DFT results

Compound; Symmetry; Case; Theory; Remark; Result
tetragonal ordered ZnSe0.5Te0.5; P-4m2; at 6 GPa; GGA-PBEsol; without LO-TO splitting; highest optical phonon frequency at Γ 236 cm⁻¹
hexagonal IrPt3; P-6m2; on the lattice of Ru3Ir; GGA-PBE; -; "density of states within about 0.2 eV of the Fermi energy 1.506 states/eV per atom; avg. Fermi velocity v_F 3.371 10⁵ m/s"